First-principles data

gaseous VO2(OH)⁺, doublet, cation of: hydroxodioxovanadium / ωB97X-D3(BJ) / Hirshfeld charge on the V atom: 1.05 e / least positive Hirshfeld charge on one lone O on the central V: -0.11 e / most positive Hirshfeld charge on one lone O on the central V: -0.01 e / Hirshfeld charge on the hydroxo ligand: 0.06 e / Hirshfeld spin population on the V atom: -0.17 / lowest Hirshfeld spin population on one lone O on the central V: 0.21
gaseous V(NMe2)3⁻, quartet, anion of: tris(dimethylamido)vanadium / ωB97X-D3(BJ) / Hirshfeld charge on the V atom: 0.24 e / Hirshfeld charge on each dimethylamido ligand: -0.41 e / Hirshfeld spin population on the V atom: 2.74 / Hirshfeld spin population on each dimethylamido ligand: 0.09
gaseous VOBr2, name: dibromooxovanadium / ωB97X-D3(BJ) / Hirshfeld charge on the V atom: 0.51 e / Hirshfeld charge on the O atom: -0.26 e / Hirshfeld charge on each Br atom: -0.13 e / Hirshfeld spin population on the V atom: 1.07 / Hirshfeld spin population on the O atom: -0.08 / Hirshfeld spin population on each Br atom: 0.00
gaseous VH⁻, quartet, anion of: vanadium monohydride / ωB97X-D3(BJ) / Hirshfeld charge on the V atom: -0.72 e / Hirshfeld charge on the H atom: -0.28 e / Hirshfeld spin population on the V atom: 3.01 / Hirshfeld spin population on the H atom: -0.01
gaseous V(NH2)⁻, quartet, anion of: amidovanadium / ωB97X-D3(BJ) / Hirshfeld charge on the V atom: -0.66 e / Hirshfeld charge on the amido ligand: -0.34 e / Hirshfeld spin population on the V atom: 2.98 / Hirshfeld spin population on the amido ligand: 0.02
gaseous V(NMe2)4, name: tetrakis(dimethylamido)vanadium / ωB97X-D3(BJ) / Hirshfeld charge on the V atom: 0.43 e / Hirshfeld charge on each dimethylamido ligand: -0.11 e / Hirshfeld spin population on the V atom: 1.00 / Hirshfeld spin population on each dimethylamido ligand: 0.00
gaseous V(NH2)4, name: tetraamidovanadium / ωB97X-D3(BJ) / Hirshfeld charge on the V atom: 0.48 e / Hirshfeld charge on each amido ligand: -0.12 e / Hirshfeld spin population on the V atom: 0.98 / Hirshfeld spin population on each amido ligand: 0.01
gaseous VBr⁺, quartet, cation of: vanadium monobromide / ωB97X-D3(BJ) / Hirshfeld charge on the V atom: 1.01 e / Hirshfeld charge on the Br atom: -0.01 e / Hirshfeld spin population on the V atom: 2.98 / Hirshfeld spin population on the Br atom: 0.02
gaseous V(O)Me2⁺, singlet, cation of: dimethyloxovanadium / ωB97X-D3(BJ) / Hirshfeld charge on the V atom: 0.85 e / Hirshfeld charge on the O atom: -0.17 e / Hirshfeld charge on each methyl ligand: 0.16 e
gaseous VMe, name: methylvanadium / ωB97X-D3(BJ) / Hirshfeld charge on the V atom: 0.26 e / Hirshfeld charge on the methyl ligand: -0.26 e / Hirshfeld spin population on the V atom: 3.94 / Hirshfeld spin population on the methyl ligand: 0.06
gaseous VOF2, name: difluorooxovanadium / ωB97X-D3(BJ) / Hirshfeld charge on the V atom: 0.77 e / Hirshfeld charge on the O atom: -0.29 e / Hirshfeld charge on each F atom: -0.24 e / Hirshfeld spin population on the V atom: 1.04 / Hirshfeld spin population on the O atom: -0.06 / Hirshfeld spin population on each F atom: 0.01